Computed values

r2SCAN meta-GGA gives an O atom (bonded to 3 In; 2.37 Å from the defect) at interstitial H (charge -1; as H on metal; nearest metals In at 1.8 Å, In at 2.0 Å, In at 2.5 Å, In at 3.3 Å and In at 3.7 Å) in amorphous form of In2O3 (remark: such values missed their lab check; a learned potential made the glass; usually not the lowest form at this charge) a quadrupole coupling C_Q of ¹⁷O of 5.74 MHz and a field-gradient asymmetry η of 0.49.

LAK on r2SCAN geometries gives an O atom (bonded to 1 In and 2 Ga; 3.38 Å from the defect) at interstitial H (charge -1; as a hydroxyl; nearest metals Zn at 2.6 Å, In at 2.6 Å, In at 2.7 Å, Ga at 2.8 Å and Ga at 3.1 Å) in amorphous In-Ga-Zn-O (In:Ga:Zn = 4:2:3) (remark: such values missed their lab check; a learned potential made the glass; it may ionize in a larger cell; metals trap two of the electrons, and in HSE06 such forms are almost never as stable as charge +1) a quadrupole coupling C_Q of ¹⁷O of 4.71 MHz.

HSE06 on r2SCAN geometries predicts that an O atom (bonded to 2 In, 1 Ga and 1 Zn; to 3 In, 1 Ga and 1 Zn without the defect; 2.33 Å from the defect) at an O vacancy (charge +2; the missing O was bonded to 3 In and 1 Ga; nearest metals Ga at 2.1 Å, In at 2.3 Å, In at 2.4 Å, In at 2.5 Å and Zn at 3.1 Å) in amorphous form of InGaZnO4 (remark: such values missed their lab check; a learned potential made the glass; includes a lasting rearrangement of the glass) has a quadrupole coupling C_Q of ¹⁷O of -1.88 MHz.

r2SCAN with semicore states predicts that an O atom (bonded to 1 In, 1 Ga and 1 Zn at 1.81 to 2.09 Å) in amorphous In-Ga-Zn-O (In:Ga:Zn = 1:3:2) (pristine structure from quench run 4) (remark: such values missed their lab check; a learned potential made the glass) has a quadrupole coupling C_Q of ¹⁷O of 5.00 MHz.

HSE06 on r2SCAN geometries gives an O atom (bonded to 2 In and 1 Ga; to 2 In, 1 Ga and 1 Zn without the defect; 1.73 Å from the defect) at interstitial H (charge +1; as a hydroxyl; nearest metals Zn at 2.5 Å, Ga at 2.5 Å, In at 2.6 Å, Ga at 2.7 Å and In at 2.8 Å) in amorphous In-Ga-Zn oxide (In:Ga:Zn = 2:1:1) (remark: such values missed their lab check; a learned potential made the glass; the sign means little, as η is near 1) a quadrupole coupling C_Q of ¹⁷O of 3.18 MHz.

HSE06 on r2SCAN geometries gives an O atom (bonded to 1 In and 3 Zn at 1.87 to 2.26 Å) in amorphous In-Ga-Zn oxide (In:Ga:Zn = 1:1:2) (defect-free, quenched sample 1) (remark: such values missed their lab check; a learned potential made the glass) a quadrupole coupling C_Q of ¹⁷O of 1.62 MHz.

HSE06 on r2SCAN geometries predicts that an O atom (bonded to 3 In; 3.55 Å from the defect) at an O vacancy holding two H (charge +2; as one H on metal and a hydroxyl; the missing O was bonded to 4 In; nearest metals In at 2.0 Å, In at 2.1 Å, In at 2.4 Å, In at 2.6 Å and In at 3.5 Å) in amorphous In-Zn oxide (In:Zn = 1:1) (remark: such values missed their lab check; a learned potential made the glass) has a quadrupole coupling C_Q of ¹⁷O of 5.24 MHz.

HSE06 on r2SCAN geometries gives an O atom (bonded to 1 In and 2 Ga; 3.93 Å from the defect) at an O vacancy holding one H (charge -1; as H on metal; the missing O was bonded to 1 In and 2 Ga; nearest metals Ga at 1.9 Å, In at 2.0 Å, Ga at 2.4 Å, Ga at 3.4 Å and Ga at 3.6 Å) in amorphous In-Ga oxide (In:Ga = 1:5) (remark: such values missed their lab check; a learned potential made the glass; metals trap two of the electrons, and in HSE06 such forms are almost never as stable as charge +1) a quadrupole coupling C_Q of ¹⁷O of 4.78 MHz.

HSE06 on r2SCAN geometries gives an O atom (bonded to 1 In and 2 Ga at 1.82 to 2.31 Å) in amorphous In-Ga-Zn-O (In:Ga:Zn = 2:2:1) (pristine structure from quench run 2) (remark: such values missed their lab check; a learned potential made the glass; the sign means little, as η is near 1) a quadrupole coupling C_Q of ¹⁷O of 3.86 MHz.

HSE06 on r2SCAN geometries predicts that an O atom (bonded to 3 Zn; 3.21 Å from the defect) at an O vacancy holding one H (charge +1; as H on metal; the missing O was bonded to 2 Ga and 2 Zn; nearest metals Ga at 1.9 Å, Zn at 2.1 Å, Zn at 2.5 Å, Ga at 3.0 Å and Zn at 3.1 Å) in amorphous In-Ga-Zn oxide (In:Ga:Zn = 1:3:6) (remark: such values missed their lab check; a learned potential made the glass) has a quadrupole coupling C_Q of ¹⁷O of 4.94 MHz.

LAK on r2SCAN geometries predicts that an O atom (bonded to 2 Ga and 1 Zn at 1.85 to 1.94 Å) in amorphous In-Ga-Zn-O (In:Ga:Zn = 1:1:4) (pristine structure from quench run 3) (remark: such values missed their lab check; a learned potential made the glass) has a quadrupole coupling C_Q of ¹⁷O of 5.03 MHz.

HSE06 on r2SCAN geometries predicts that an O atom (bonded to 3 In and 1 Zn at 2.16 to 2.28 Å) in amorphous In-Zn-O with In:Zn = 1:3 (pristine structure from quench run 4) (remark: such values missed their lab check; a learned potential made the glass) has a quadrupole coupling C_Q of ¹⁷O of -2.64 MHz.

LAK on r2SCAN geometries gives an O atom (bonded to 1 In and 2 Zn; 3.04 Å from the defect) at interstitial H (charge -1; as H on metal; nearest metals Zn at 1.7 Å, In at 2.0 Å, Zn at 2.7 Å, In at 2.8 Å and In at 3.2 Å) in amorphous In-Zn-O with In:Zn = 2:1 (remark: such values missed their lab check; a learned potential made the glass; usually not the lowest form at this charge) a quadrupole coupling C_Q of ¹⁷O of -4.60 MHz.

r2SCAN meta-GGA gives an O atom (bonded to 2 Ga and 2 Zn; 3.67 Å from the defect) at an O vacancy (charge 0; the missing O was bonded to 2 Ga and 2 Zn; nearest metals Ga at 1.5 Å, Ga at 1.7 Å, Zn at 2.5 Å, Zn at 2.6 Å and Ga at 3.3 Å) in amorphous Ga-Zn-O with Ga:Zn = 5:1 (remark: such values missed their lab check; a learned potential made the glass) a quadrupole coupling C_Q of ¹⁷O of 4.07 MHz and a field-gradient asymmetry η of 0.10.

HSE06 on r2SCAN geometries gives an O atom (of a hydroxyl; neighbours Ga at 1.85 Å (which has 4 O), In at 2.10 Å (5 O); H at 0.997 Å; 1.0 Å from the defect) at interstitial H (charge -1; as a hydroxyl; nearest metals Ga at 2.5 Å, In at 2.7 Å, In at 3.0 Å, In at 3.0 Å and In at 3.3 Å) in amorphous In-Ga-Zn-O (In:Ga:Zn = 3:1:1) (remark: such values missed their lab check; a learned potential made the glass; it may ionize in a larger cell; metals trap two of the electrons, and in HSE06 such forms are almost never as stable as charge +1; includes a lasting rearrangement of the glass) a quadrupole coupling C_Q of ¹⁷O of 7.64 MHz and a field-gradient asymmetry η of 0.46.

LAK on r2SCAN geometries gives an O atom (bonded to 1 In and 2 Zn; 3.44 Å from the defect) at an O vacancy (charge 0; the missing O was bonded to 2 In and 2 Zn; nearest metals In at 1.5 Å, Zn at 1.9 Å, In at 2.6 Å, Zn at 3.0 Å and Zn at 3.0 Å) in amorphous In-Zn-O with In:Zn = 1:2 (remark: such values missed their lab check; a learned potential made the glass) a quadrupole coupling C_Q of ¹⁷O of 3.24 MHz.

LAK on r2SCAN geometries predicts that an O atom (bonded to 1 In and 2 Ga; 2.67 Å from the defect) at interstitial H (charge -1; as H on metal; nearest metals Ga at 1.6 Å, In at 1.9 Å, Ga at 2.7 Å, In at 2.9 Å and Ga at 3.0 Å) in amorphous In-Ga-O with In:Ga = 1:1 (remark: such values missed their lab check; a learned potential made the glass; usually not the lowest form at this charge) has a quadrupole coupling C_Q of ¹⁷O of 4.35 MHz.

HSE06 on r2SCAN geometries predicts that an O atom (bonded to 3 Ga; 3.93 Å from the defect) at interstitial H (charge -1; as a hydroxyl; nearest metals Ga at 2.4 Å, Ga at 2.4 Å, Ga at 2.8 Å, Ga at 3.0 Å and Ga at 3.3 Å) in amorphous form of Ga2O3 (remark: such values missed their lab check; a learned potential made the glass; metals trap two of the electrons, and in HSE06 such forms are almost never as stable as charge +1; includes a lasting rearrangement of the glass) has a quadrupole coupling C_Q of ¹⁷O of 6.84 MHz.

HSE06 on r2SCAN geometries predicts that an O atom (bonded to 4 Zn at 1.90 to 2.04 Å) in amorphous Ga-Zn-O with Ga:Zn = 1:5 (pristine structure from quench run 2) (remark: such values missed their lab check; a learned potential made the glass) has a quadrupole coupling C_Q of ¹⁷O of -1.95 MHz.

HSE06 on r2SCAN geometries predicts that an O atom (bonded to 3 In and 1 Ga; 3.43 Å from the defect) at an O vacancy (charge +2; the missing O was bonded to 1 In and 2 Ga; nearest metals Ga at 2.6 Å, In at 2.7 Å, Ga at 2.8 Å, Zn at 3.3 Å and Ga at 3.3 Å) in amorphous In-Ga-Zn-O (In:Ga:Zn = 2:1:2) (remark: such values missed their lab check; a learned potential made the glass) has a quadrupole coupling C_Q of ¹⁷O of -4.36 MHz.

LAK on r2SCAN geometries gives an O atom (bonded to 1 In and 2 Ga at 1.82 to 2.12 Å) in amorphous In-Ga-O with In:Ga = 1:2 (pristine structure from quench run 1) (remark: such values missed their lab check; a learned potential made the glass) a quadrupole coupling C_Q of ¹⁷O of 4.76 MHz.

r2SCAN meta-GGA gives an O atom (bonded to 4 Zn; 3.20 Å from the defect) at interstitial H (charge +1; as a hydroxyl; nearest metals Zn at 2.4 Å, Zn at 2.5 Å, Zn at 2.6 Å, Zn at 2.6 Å and Zn at 2.7 Å) in amorphous In-Zn oxide (In:Zn = 1:5) (remark: such values missed their lab check; a learned potential made the glass; includes a lasting rearrangement of the glass; the sign means little, as η is near 1) a quadrupole coupling C_Q of ¹⁷O of -2.02 MHz and a field-gradient asymmetry η of 0.94.

LAK on r2SCAN geometries gives an O atom (bonded to 2 In and 2 Zn; 3.31 Å from the defect) at interstitial H (charge -1; as H on metal; nearest metals In at 1.8 Å, Zn at 1.9 Å, In at 2.7 Å, Zn at 2.8 Å and Zn at 3.6 Å) in amorphous In-Ga-Zn-O (In:Ga:Zn = 5:1:3) (remark: such values missed their lab check; a learned potential made the glass; usually not the lowest form at this charge) a quadrupole coupling C_Q of ¹⁷O of -1.66 MHz.

HSE06 on r2SCAN geometries gives an O atom (bonded to 3 In and 1 Ga; 3.69 Å from the defect) at an O vacancy (charge 0; the missing O was bonded to 2 In and 1 Ga; nearest metals In at 1.7 Å, In at 1.8 Å, Ga at 2.2 Å, In at 3.6 Å and Zn at 3.8 Å) in amorphous In-Ga-Zn-O (In:Ga:Zn = 10:1:1) (remark: such values missed their lab check; a learned potential made the glass; it may ionize in a larger cell) a quadrupole coupling C_Q of ¹⁷O of -2.13 MHz.

LAK on r2SCAN geometries gives an O atom (bonded to 2 In and 1 Zn at 1.92 to 2.11 Å) in amorphous In-Ga-Zn oxide (In:Ga:Zn = 3:1:2) (defect-free, quenched sample 6) (remark: such values missed their lab check; a learned potential made the glass) a quadrupole coupling C_Q of ¹⁷O of 4.85 MHz.

r2SCAN meta-GGA gives an O atom (bonded to 3 In; 2.66 Å from the defect) at an O vacancy (charge 0; the missing O was bonded to 3 In and 1 Zn; nearest metals In at 1.7 Å, In at 2.1 Å, Zn at 2.3 Å, In at 2.4 Å and Zn at 3.3 Å) in amorphous In-Ga-Zn oxide (In:Ga:Zn = 4:1:1) (remark: such values missed their lab check; a learned potential made the glass; it may ionize in a larger cell) a quadrupole coupling C_Q of ¹⁷O of 1.66 MHz and a field-gradient asymmetry η of 0.52.

r2SCAN with semicore states predicts that an O atom (bonded to 2 In, 1 Ga and 1 Zn at 1.91 to 2.38 Å) in amorphous In-Ga-Zn oxide (In:Ga:Zn = 2:1:3) (defect-free, quenched sample 1) (remark: such values missed their lab check; a learned potential made the glass) has a quadrupole coupling C_Q of ¹⁷O of 3.65 MHz.